Computed values

| Compound | Space group | Method | Splitting of the top two valence bands [eV] |
|---|---|---|---|
| zinc indium telluride | P4̄2m | r2SCAN+rVV10 | 0.00 |
| barium zinc pyrovanadate | P2₁/c | r2SCAN | 0.00 |
| C₉H₄Cl₆O₄ | P2₁ | r2SCAN+rVV10 | 0.00 |
| CASN | P2₁ | r2SCAN | 0.44 |
| MgSrBaAsP | Cmc2₁ | r2SCAN+rVV10 | 0.01 |
| Rb3TbHo2O6 | C2/m | r2SCAN | 0.00 |
| YCaO₂Cl | C2/m | r2SCAN | 0.07 |
| C14H12Br2S3 | P21212 | r2SCAN+rVV10 | 0.00 |
| SnCdNa₂S₄ | I4̄ | r2SCAN+rVV10 | 0.31 |
| CsNaPtH6 | P312 | r2SCAN | 0.00 |
| InBaSb | Cm | r2SCAN+rVV10 | 0.12 |
| Tl₂Li₃I₅ | C2/m | r2SCAN+rVV10 | 0.35 |
| LaClF₂ | Cmcm | r2SCAN | 0.42 |
| CH₅PO₃N₂ | P1̄ | r2SCAN+rVV10 | 0.00 |
| C10H6O4 | Fdd2 | r2SCAN+rVV10 | 0.00 |
| TlSr2AcS4 | P2/m | r2SCAN+rVV10 | 1.09 |